{"formula": "hexagonal NaSb3Zn4", "sg": "P6_3/mmc", "case": "cell and coordinates from the r²SCAN meta-GGA", "xc": "PBEsol", "remark": "its Fermi surface is small, so slight doping could change this greatly; it has a gap, or nearly one, in some functional, so may be no metal", "average Fermi velocity [×10⁵ m/s]": 4.69}
{"formula": "surface reaction CH2NH_ads → CH2_ads + NH_ads on NiSi2(111), Si termination", "xc": "r2SCAN+rVV10//rev-vdW-DF2", "remark": "not checked against measurements", "reaction energy at infinite separation of the adsorbed species [eV]": 0.60}